Computed values

- free-standing (011) slab of polar orthorhombic (Pca21) Hf0.5Zr0.5O2 with 8 cation layers, polar axis c, Hf and Zr in alternate planes, with 1 × (Cl⁻ added on the positive face and H⁺ added on the negative face) per 37 Å² cell: r²SCAN+rVV10 (remark: not checked against measurements) change from the bulk in the spacing between cation layers 7 and 8 (counted from the polarization's positive face) -9.4 %
- free-standing (011) slab of monoclinic (P21/c) HfO2 with 16 cation layers, bare: r²SCAN+rVV10 (remark: this method missed its lab check) change from the bulk in the spacing between cation layers 7 and 8 (counted from the surface, mean of both faces) -0.1 %, change from the bulk in the spacing between cation layers 8 and 9 (counted from the surface, mean of both faces) 0.0 %